DFT results

hybrid DFT (HSE06) gives MoPd₄ (space group R-3m) (remark: doubtful: it includes the strain energy of another functional's geometry) a formation energy of 0.0 eV atom⁻¹.
DFT (r2SCAN) predicts that WSnS₃Te (space group Imm2) has a formation energy of -0.4 eV atom⁻¹.
DFT-PBEsol gives Cu2GeS3 (space group Fdd2) a formation energy of -0.4 eV atom⁻¹. In the lab, Cu2GeS3 (Cc) shows a formation enthalpy of -213.7 kJ/mol (298 K, EMF).
r2SCAN+D3(BJ) gives AlGaS₃ (space group Cc) (remark: doubtful: it includes the strain energy of another functional's geometry) a formation energy of -1.1 eV atom⁻¹.